Calculated properties

When ordered Ga0.75Al0.25Sb0.75As0.25 (Cm) is calculated with HSE12, the theoretical minimum direct band gap is 0.739 eV.